Simulation summary

Calculations on NiCu2Zn in #12 with r2SCAN yield a DOS at EF of 0.34 per eV per atom. With r2SCAN, we obtain for Ti3TaC2As2 in P3m1 a DOS at EF of 0.48 per eV per atom.